Calculated properties

Compound, Symmetry, Case, Theory, Remark, Result
N2O adsorbed on bare Co(0001), -, "coverage 1.19 per nm², reacted: split into N2 (on Co) and O (on Co), 1 N-O bond opened", vdW-DF2, the same calculation in r2SCAN+rVV10 missed its lab check; other products may be lower, reactive adsorption energy relative to the gas-phase molecule (negative = exothermic) -3.58 eV
amorphous InGaZnO4 cooled from the melt at 3 K/ps, -, "In atom (neighbours O at 2.13, 2.14, 2.21, 2.23 and 2.30 Å; nearest metal Zn at 2.90 Å; 2.03 Å from the defect) with the most spin in its sphere at an O vacancy (charge +1; the missing O was bonded to 2 In, 1 Ga and 1 Zn; nearest metals Zn at 1.8 Å, In at 2.0 Å, Ga at 2.1 Å, In at 3.1 Å and Ga at 3.6 Å)", HSE06 on r²SCAN geometries, a learned potential made the glass; it may ionize in a larger cell; this form is never the stable one in HSE06, N_s↑ − N_s↓ in the atom's PAW sphere 0.097 electrons; p-electron spin moment of the atom within its PAW sphere 0.068 electrons; d contribution to the atomic spin moment inside the PAW sphere 0.011 electrons
bare rutile TiO2(110), -, "ordered monolayer of the phosphonic acid C8H19O3P (R-PO(OH)2 → RPO3H* + H*, R = octyl, H* on a surface anion)", BEEF-vdW on rev-vdW-DF2 geometries, "not checked against measurements; sensitive to the slab's thickness; a small difference, which magnifies errors; at one density or more, not every molecule is bonded to the surface; at one density or more, protons moved, so the layer isn't quite the equation's product", grafting energy per additional molecule between grafting densities of 3.49 and 5.23 nm⁻² (negative = favourable) -0.7 eV
unsupported 8-cation-layer HfO2 (100) slab cleaved from the tetragonal P42/nmc phase, -, "Miller indices based on a 3.6 × 3.6 × 5.2 Å unit cell, each surface carrying 1 extra O in peroxide form per 37 Å² cell", HSE06 on r²SCAN+rVV10 geometries, not checked against measurements, energy of the parent bulk crystal relative to the bulk monoclinic (P21/c) phase 154.7 meV per cation
outward diffusion of H at the ferromagnetic Ni(111) surface, -, "from the preferred subsurface site in the top 2.15 Å to the preferred adsorption site, at 2.1 H atoms per nm², without tunneling", BEEF-vdW + harmonic transition-state theory on rescaled rev-vdW-DF2 geometries and vibrations, -, log₁₀[k(200 °C)/s⁻¹] 11.4; log₁₀[k(300 °C)/s⁻¹] 11.7; log₁₀[k(400 °C)/s⁻¹] 11.9
zinc-blende GaP, -, "H interstitial, charge 0, spin 1/2, about C3v symmetry, nucleus: Ga with 4 P at 2.35 to 2.38 Å and 1 H at 2.53 Å, 3.9 Å from the atom with the most spin, mean of 3 alike", PBEsol on HSE06 geometries, this charge is never the stable one; the isotropic part lacks core polarization, isotropic hyperfine parameter a(⁶⁹Ga) 229 MHz; axial hyperfine coupling constant b of ⁶⁹Ga (with A∥ = a + 2b) 6.72 MHz
hexagonal BN, -, "H interstitial neighboring a H interstitial, at the measured lattice, charge +1, spin 1/2, about Cs symmetry, nucleus: N with 3 B at 1.44 to 1.46 Å, 2.16 Å from the atom with the most spin, mean of 2 alike", r²SCAN on HSE06 geometries, this charge is never the stable one; in a test radical the isotropic part was over 25% off the all-electron value, a_iso(¹⁴N) 14.6 MHz; b(¹⁴N) in A∥ = a + 2b 8.13 MHz
"pseudomorphic Nb on bare TiN(111), ending in Ti", -, -, rev-vdW-DF2, the same calculation in r2SCAN+rVV10 missed its lab check on wetting; the program warned about an electronic state; the slab's magnetism may be an artefact, first-layer binding energy per atom with respect to isolated gas-phase atoms (positive if bound) 7.17 eV
gas-phase reaction Al(CH3CH(CH3)O)(CH3)2 + SiH3NHSiH3 → Al(N(SiH3)2)(CH3)2 + CH3CH(CH3)OH, -, second reactant: a molecular model of an imide bridge; surface modeled: silicon nitride, r²SCAN-D4//ωB97X-D3(BJ), not checked against measurements; the saddle lies below the separated products, "enthalpy of activation at 298 K (singlet pathway, from separated reactants) -42.2 kJ/mol"
Pd + Tl system (two neutral atoms in free space), -, "lowest state found, referenced to the free atoms", scalar-relativistic r²SCAN, "not checked against measurements; lacks spin-orbit coupling, which matters here", E_int at R = 1.1 Å 198.9 eV; E_int at R = 1.2 Å 129.6 eV; E_int at R = 1.3 Å 85.01 eV; E_int at R = 1.4 Å 55.10 eV; E_int at R = 1.5 Å 34.91 eV; E_int at R = 1.6 Å 21.50 eV
"Ta single atom on pristine 1T-phase HfSe2 monolayer, free-standing", -, -, HSE06+rVV10 on r²SCAN+rVV10 geometries, the same calculation in r2SCAN+rVV10 missed its lab check; may not be converged, "depth of the deepest binding site below the free-atom energy (positive if bound) 4.77 eV; saddle-point energy for passing through, measured from the free-atom limit -3.25 eV"
NaHg, Cmcm, "r2SCAN structure, axes c < a < b", LAK + Boltzmann transport with a constant mean free path, the same calculation in r2SCAN missed its lab check; so anisotropic that a polycrystal's value can lie far from the mean, "weak-field ordinary Hall coefficient at 295 K with the magnetic field along the a axis -4.82 ×10⁻¹⁰ m³/C; weak-field ordinary Hall coefficient at 295 K with the magnetic field along the b axis -3.26 ×10⁻¹⁰ m³/C; ordinary weak-field Hall coefficient at 295 K with the field along the c axis (negative for electron-like carriers) -4.71 ×10⁻¹⁰ m³/C; ordinary R_H at 295 K (low-field limit, directional average, negative if electron-like) -4.26 ×10⁻¹⁰ m³/C"